Calculated properties

PET-MAD-S 1.6 (machine-learned potential) predicts that Pt4YLaSi4 (space group P4mm) has a c44 of 56.63 GPa.
EAM (force field) gives AuPt (space group R-3m) a c44 of 43.34 GPa, a Poisson's ratio (Voigt–Reuss–Hill average) of 0.381, an aggregate compressional wave velocity V_P of 3.522 km/s, an aggregate shear-wave velocity V_S of 1.546 km/s and a θ_D from the mean sound velocity of 201.7 K.